compound	space group	case	theory	remark	Voronoi spin population of the atom [electrons]
monoclinic hafnium(IV) oxide	P21/c	F-on-O substitution next to a Nb-on-Hf substitution, charge -1, spin 1/2, on the O site with 3 Hf at a mean 2.08 Å, about C1 symmetry, nucleus: Hf with 7 O at 2.08 to 2.25 Å, 3.21 Å from the atom with the most spin	PBEsol on HSE06 geometries	this charge is never the stable one	-0.015